{"formula": "zinc impurity at the Σ5 (310)[001] symmetric tilt boundary in fcc copper", "case": "substitutional at Cu site, 4.95 solute atoms/nm²", "xc": "r2SCAN + Landauer transport", "remark": "this method missed its lab check on pure metals' clean boundaries; may not be converged", "segregation-induced change in GB specific resistance [fΩ m²]": -0.019, "ASR (area-specific resistance) [fΩ m²]": 0.134, "electron reflection coefficient R (mean) [%]": 13.3, "Landauer conductance divided by cross-sectional area [×10¹⁵ S/m²]": 0.9931}